Calculated properties

ωB97X-D3(BJ) predicts that the ligand redistribution Ga(CH3)3(g) + AlH3(g) → GaH(CH3)2(g) + AlH2(CH3)(g) has a newly formed Ga–H bond distance in product 1 of 1.58 Å, a first-product Mayer bond order for the newly created Ga–H bond of 0.94, a Hirshfeld atomic charge of gallium in product 1 of 0.47 e, a new Al–C bond length in the second product of 1.95 Å, a Mayer bond index for the Al-C bond formed in the second product of 1.07 and a Hirshfeld charge at the Al center of the second product of 0.52 e.
PBE0-D3(BJ) gives the gas-phase reaction HfCp2Cl2 + HF → HfCpFCl2 + CpH (remark: not checked against measurements; the barrier from the reactants' complex may be much higher) an enthalpy of activation, ΔH‡, at T = 298 K for a single step, with separated reactants as the zero of enthalpy of 80.2 kJ mol⁻¹ and a ΔS^‡ of the elementary step at 298 K and 1 bar, vs. separated reactants of -147 J/(mol K).